DFT results

## low-density amorphous InGaZnO₄ (5.53 g/cm³), O atom (bonded to 1 In and 2 Ga; to 1 In and 3 Ga without the defect; 3.32 Å from the defect) at an O vacancy (charge +2; the missing O was bonded to 2 Ga and 1 Zn; nearest metals Ga at 1.8 Å, Zn at 2.0 Å, Ga at 2.1 Å, Ga at 3.3 Å and Ga at 3.7 Å)
r2SCAN results
remark: such values missed their lab check; a learned potential made the glass
¹⁷O quadrupole coupling constant (C_Q): 5.57 MHz
asymmetry parameter η of the electric field gradient tensor: 0.49